Calculated properties

- beta-gallium(III) oxide, lithium substituting for gallium complexed with calcium substituting for gallium, charge 0, spin 1/2, on the Ga site with 4 O at a mean 1.84 Å and the Ga site with 6 O at a mean 2.00 Å, about C1 symmetry, nucleus: O with 1 O at 1.31 Å, 1 Ga at 2.18 Å and 1 Ca at 2.43 Å, with the most spin: r2SCAN on HSE06 geometries ¹⁷O quadrupolar coupling constant C_Q 15.1 MHz, spin density integrated over the atom's Voronoi cell 0.511 electrons
- a-HfSiO4, reaction Si-O + H2S → Si-SH + H-O of one molecule with one Si-O bond, at one 1.63 Å bond picked for a low transition state, with the attacked Si bonded to 4 O, and the leaving O to 1 Si and 1 Hf at an angle of 121° to the bond: rev-vdW-DF2 on r2SCAN+rVV10 geometries (remark: the same calculation in r2SCAN+rVV10 missed its lab check on reaction energies; a learned potential made the glass; other bonds change too; the search is unsure in glasses with a metal) reaction energy ΔE referenced to the isolated molecule and the bare glass, negative if favorable 0.18 eV
- wurtzite gallium(III) nitride [P63mc, No. 186], missing nitrogen atom complexed with beryllium substituting for gallium, charge 0, C3v symmetry, local vibrational mode: the 2nd highest of 3, 2-fold degenerate, in a phonon gap: RPBE at r2SCAN's lattice (remark: its lab check passed, but had no case like this) harmonic frequency ω 444 cm-1
- interstitial Rh in amorphous MgAl2O4, Fermi level at mid-gap: PBEsol on r2SCAN geometries (remark: not checked against measurements; a learned potential made the glass) energetically favoured charge state 0.00 e
- monoclinic ZrO2 [P21/c], Ga on Zr's site next to a vacancy of O, charge -2, spin 1/2, on the O site with 3 Zr at a mean 2.09 Å, about C1 symmetry, nucleus: O with 4 Zr at 2.14 to 2.28 Å, 2.21 Å from the atom with the most spin: DD-PBE0 on HSE06 geometries ¹⁷O Fermi contact term -0.10 MHz, ¹⁷O anisotropic hfi parameter (A∥ − a)/2 -5.92 MHz, ¹⁷O quadrupolar coupling constant C_Q -0.32 MHz, spin density integrated over the atom's Voronoi cell 0.066 electrons
- monoclinic hafnia, niobium substituting for hafnium complexed with fluorine substituting for oxygen, charge 0, spin 1, on the O site with 3 Hf at a mean 2.08 Å, about C1 symmetry, nucleus: O with 3 Hf at 2.12 to 2.22 Å and 1 Nb at 2.17 Å, 2.17 Å from the atom with the most spin: r2SCAN on HSE06 geometries (remark: in a test radical the isotropic part was over 25% off the all-electron value) ¹⁷O Fermi contact term -0.91 MHz, ¹⁷O anisotropic hfi parameter (A∥ − a)/2 1.31 MHz
- bare (0001) face of beta-Si3N4, surface Si atom (bonded to 3 N, and to I of the adsorbate; 0.2 Å below the adsorbate-free surface's top heavy atom) beside reacted SiH2I2 (split into H2ISi (on N and Si) and I (on Si)), coverage 0.67 per nm²: r2SCAN ΔSCF on r2SCAN+rVV10 geometries (remark: its lab check passed, but had no case like this; the surface is metastable, as it has a lower form; other products may be lower) Si 2p3/2 binding energy (referenced to the vacuum level of the adsorbate-free surface, calibrated to one measured line) 107.66 eV, Si 2p3/2 binding energy shift relative to the substrate peak 0.85 eV, initial-state part of BE(Si 2p3/2) − BE(substrate Si 2p3/2) 1.09 eV, Si 2p3/2 final-state shift vs. the substrate line -0.24 eV
- titanium monocarbide [Fm-3m, No. 225], one S atom captured by the Ti monovacancy, S next to 5 Ti and 6 C, host C displaced off the lattice sites: DFT-r2SCAN (remark: rough, from a coarse k-mesh) relaxation volume ΔV_rel 6.6 Å^3
- a-In-Zn-O (cation ratio In:Zn = 5:1), O atom (bonded to 3 In; 3.51 Å from the defect) at an O vacancy holding one H (charge -1; as H on metal; the missing O was bonded to 3 In; nearest metals In at 1.9 Å, In at 2.0 Å, In at 3.4 Å, In at 3.5 Å and Zn at 3.5 Å): LAK on r2SCAN geometries (remark: such values missed their lab check; a learned potential made the glass; it may ionize in a larger cell; metals trap two of the electrons, and in HSE06 such forms are almost never as stable as charge +1) ¹⁷O quadrupole coupling constant (C_Q) 2.71 MHz
- zinc-blende GaAs [F-43m], Pt on Ga's site, charge +1: PBEsol (partly with r2SCAN force constants) + T-matrix (remark: not checked against measurements; the defect's scattering is probably a little low; a charged defect's resonance can depend on the cell's size; rough, as its electronic state depends on the k-points; the force constants are rough; sensitive to a small gap between the defect's levels) lowest phonon resonance frequency (sharp or broad resonance) in the scattering phase shifts 1.2 THz
- gaseous C4H14B2Cl6N2Si2 (SMILES C[Si](C)(Cl)[NH+]1[B-](Cl)(Cl)[NH+]([Si](C)(C)Cl)[B-]1(Cl)Cl), from the crystal with space group Pbca, 4 formula units per primitive cell: rev-vdW-DF2 average Si–N bond length 1.824 Å
- clean AlAs(110), neutral Si atom on As's site, 1.36 nm² cell: r2SCAN+rVV10 q_Bader(Si), first atomic layer -1.82 e, Si Bader charge, third atomic layer -2.10 e, QTAIM charge of the Si atom in the fourth atomic layer -2.20 e, net Bader charge on the Si atom in the sixth atomic layer -2.21 e
- α-cristobalite SiO2(101) with a single-silanol density of 4.9 nm⁻², band of the Si-O stretch of OH bonded to Si (the lower in wavenumber of 2 such; one mode per cell) at the reacting site after the step O-SiMe3* + ZnEt2 → O-ZnEt* + SiMe3Et (earlier: SiMe3(NMe2) binds at O-H and loses NMe2 as HNMe2), 1.6 nm² cell: DFT-PBEsol (remark: such values missed their lab check in r2SCAN+rVV10; the product may have lower forms) harmonic frequency ω 879 cm-1
- a free-standing (101) film of 4 cation layers cut from anatase (I41/amd) TiO2, 2×1 cell, with 1 × (3 O replaced by 2 N) on each face per 39 Å² cell: one-shot HSE06 on r2SCAN+rVV10 orbitals and geometries (remark: not checked against measurements) γ_surf (mean of both faces, relative to the crystal and free NH3 and H2O at 0 K) 2.52 J/m^2, energy to replace 3 O of the bare film with 2 N, using NH3 and producing H2O (negative if favored) 4.693 eV, ionisation energy minus that of the adsorbate-free film (taken from the bulk valence band edge, mean of both sides) -0.96 eV
- gas-phase reaction between OsO4 and BCl3 yielding the addition product OsO3(BCl2O)Cl: r2SCAN-D4//ωB97X-D3(BJ) (remark: not checked against measurements) ΔH of reaction at 298 K 18.4 kJ/mol
- unfunctionalized RuAl(110), ordered monolayer of the alcohol C8H18O (R-OH → RO* + ½ H2, R = octyl), 3.19 molecules per nm², 2 per cell: rev-vdW-DF2 (remark: r2SCAN+rVV10's magnetism here may be an artefact) no. of gauche bonds in tails 0 per cell, average number of bonds formed with the substrate 3 per molecule, mean d(O_mol–Al_surf) 1.96 Å, mean d(O_mol–Ru_surf) 2.37 Å
- hexagonal lanthana [P-3m1, No. 164], bismuth substituting for lanthanum, net spin 1 μB at charge +1 and 0 μB at charge 0: DD-r2SCAN (remark: one charge is never the lowest (negative U); such values missed their lab check) free-to-bound emission linewidth at 0 K (electron capture in charge state +1) 0.50 eV
- the reaction CH3CH(CH3)OH* → CH3CH(CH3)O* + H* on Ru(0001) precovered with 11.8 F per nm², 1.02 nm² cell: rev-vdW-DF2 breaking O-H bond distance at the TS 1.55 Å, TS imaginary mode frequency with a frozen slab (absolute value) 1218 cm-1, q_ads(TS), net Bader charge 0.01 e, zero-point energy contribution to the forward activation barrier -0.22 eV
- amorphous As2Se3, reaction As-Se + H2 → As-H + H-Se of one molecule with one As-Se bond, at one 2.46 Å bond picked as typical, with the attacked As bonded to 3 Se, and the leaving Se to 1 Se and 1 As at an angle of 108° to the bond: rev-vdW-DF2 on r2SCAN+rVV10 geometries (remark: not checked against measurements; a learned potential made the glass) encounter complex energy relative to the infinitely separated molecule and glass 0.58 eV
- a-Ga-Zn-O (cation ratio Ga:Zn = 5:1), O atom (bonded to 3 Ga; 3.07 Å from the defect) at interstitial H (charge +1; as a hydroxyl; nearest metals Ga at 2.4 Å, Ga at 2.4 Å, Ga at 2.6 Å, Zn at 2.7 Å and Zn at 3.1 Å): DFT-r2SCAN (remark: such values missed their lab check; a learned potential made the glass) ¹⁷O quadrupole coupling constant (C_Q) 5.76 MHz, EFG asymmetry parameter η 0.26
- Si–H bond cleavage in SiH2(OH)-H by F⁻ in aqueous solution, 3 further explicit waters, etchant at 1 mol/L, associative path: ωB97M-V/SMD//B3LYP-D4 (remark: this method missed its lab check) relative Gibbs energy of the pre-reactive complex (25 °C, separated reactants as zero) 19.3 kJ/mol, Gibbs free energy of the first transition state (Si-F bond formation) relative to the separated reactants at 25 °C 40.9 kJ/mol, Gibbs free energy of the first intermediate (adduct) relative to the separated reactants at 25 °C 30.7 kJ/mol, Gibbs energy of the 2nd intermediate with respect to the infinitely separated reactants at 25 °C (bond ruptured, new group attached to the centre) 79.3 kJ/mol, free energy of the third activated complex (H transfer) relative to the sum of the individual reactant free energies at 25 °C 85.5 kJ/mol, Gibbs energy ΔG of the post-reactive complex relative to the reactants at infinite separation (25 °C) -47.2 kJ/mol
- otherwise clean Ge(111)-2×2 with adatoms, reaction I* + H* → HI(g) (recombinative desorption) at an adatom and the nearest rest atom (Ge-I and Sn-H), 1.66 nm² cell: HSE06-D3(BJ)//r2SCAN+rVV10 (remark: not checked against measurements) energy of reaction to the separated products 1.45 eV, reaction energy to the adsorbed products, before desorption 0.98 eV, desorption energy of the gaseous product 0.47 eV
- Si2Cl6(a) → SiCl2SiCl3(a) + Cl(a) on Si-terminated NiSi2(111) predosed to a coverage of 15.6 Ni atoms/nm², 1.15 nm² cell: harmonic transition-state theory on RPBE//rev-vdW-DF2 (remark: the saddle is mainly another motion than the bond's breaking; may be too fast, as any rise to the separated fragments isn't counted) log10 of the probability of reaction per surface impingement from the gas at 300 °C -13.6
- PdSi [Pnma], MnP-type structure, axes b < a < c, in tension along [001], other stresses relaxed: DFT-r2SCAN length of the most stretched Pd–Si bond at 12.5% tensile strain 2.701 Å, length of the most stretched Pd–Si bond at 15% tensile strain 2.761 Å, length of the most stretched Pd–Si bond at 17.5% tensile strain 2.833 Å, length of the most stretched Pd–Si bond at 20% tensile strain 2.947 Å
- gaseous AlMe(hfac), name: (hexafluoroacetylacetonato)(methyl)aluminium: binary-encounter-Bethe (BEB) theory on G0W0 levels//ωB97X-D3(BJ) (remark: not checked against measurements) electron-impact TICS at 8 eV 0.0346 Å², electron-impact TICS at 10 eV 0.220 Å², electron-impact TICS at 12 eV 0.520 Å², electron-impact TICS at 15 eV 1.49 Å², electron-impact TICS at 20 eV 5.24 Å², electron-impact TICS at 30 eV 12.6 Å²
- Ta3N5 [Cmcm], Pt on Ta's site, on the 8f site with 6 N neighbours at a mean 2.09 Å, with chemical potentials relative to the elements of -0.46 eV for Pt and -1.68 eV for Ta: r2SCAN with HSE06 band edges (remark: not checked against measurements) formation energy at the VBM for charge state -3 11.43 eV, formation energy ΔE_f with the Fermi level at the center of the bandgap 6.07 eV
- O-site F dopant in amorphous InGaZnO (In/Ga/Zn = 2/1/2), at an O site originally bonded to Zn at 2.03 Å, Zn at 2.08 Å, In at 2.11 Å, In at 2.25 Å: HISS (remark: a learned potential made the glass; not checked against measurements; one site in one model; includes a lasting rearrangement of the glass) Fermi level, counted upwards from the conduction band minimum, at which the ion takes two electrons and parts into a neutral O vacancy and a distant ion (charge +1) 0.41 eV
- bare Al(111), surface Al atom (bonded to 9 Al, and to W of the adsorbate; level with the adsorbate-free surface's top heavy atom; one of 2 alike) beside the adsorbed product of the step WCl5 → WCl4* + Cl*, coverage 0.91 per nm²: r2SCAN ΔSCF on r2SCAN+rVV10 geometries (remark: its lab check passed, but had no case like this; the product may have lower forms) Al 2p3/2 binding energy (referenced to the Fermi level, calibrated to one measured line) 72.46 eV, Al 2p3/2 binding energy shift relative to the substrate peak -0.19 eV, initial-state part of BE(Al 2p3/2) − BE(substrate Al 2p3/2) -0.26 eV, Al 2p3/2 final-state shift vs. the substrate line 0.07 eV
- AlCl3 adsorbed on Al/Sc-terminated Al3Sc(111) precovered with 5.2 I per nm², 1.16 nm² cell: optB88-vdW//rev-vdW-DF2 (remark: the same calculation in rev-vdW-DF2 missed its lab check on clean surfaces) adsorption energy (negative values indicate binding) -1.11 eV
- zinc blende aluminum arsenide, diffusion of interstitial zinc, path: the lowest for long-range travel, charge +2: DFT-PBEsol (remark: not checked against measurements) lowest eigenvalue of the saddle-point elastic dipole tensor relative to the orientation-averaged ground state (positive for lattice expansion) -0.4 eV, second-largest eigenvalue of the migration dipole tensor P_sad − ⟨P_gs⟩, ground state averaged over its orientations, positive sign for dilation 0.8 eV, largest eigenvalue of ΔP_ij = P_ij(saddle) − ⟨P_ij(ground state)⟩ averaged over orientations (positive for lattice expansion) 0.8 eV
- slab of Pca2_1 Hf0.5Zr0.5O2(111) in contact on both sides with the (111) surface of short-circuited rhodium electrodes, 6 cation planes thick, ordered alloy, fcc Rh strained to fit the film, abrupt single-domain model, polarization counted from cubic fluorite, with 1/2 F added for each outermost cation at its top interface: RPBE on r2SCAN+rVV10 geometries (remark: not checked against measurements; rough, as the potential in the film isn't linear) shift in the average of the top and bottom electron barriers on switching the polarization from down to up 0.20 eV
- zinc blende silicon carbide, platinum substituting for silicon, 3C polytype, charge 0, spin 1, about Cs symmetry, nucleus: C with 4 Si at 1.88 to 1.89 Å, 4.76 Å from the atom with the most spin, mean of 4 alike, the lower in isotropic coupling's size of 2 such: DFT-HSE06 (remark: the ground state is unsure) ¹³C isotropic hyperfine parameter a_iso 4.07 MHz, anisotropic ¹³C HFC A_aniso (A∥ = A_iso + 2A_aniso) 0.61 MHz, spin density integrated over the atom's Voronoi cell 0.010 electrons, local s-channel spin population (PAW-sphere projection) 0.001 electrons, p-orbital spin population in the atom's PAW sphere 0.005 electrons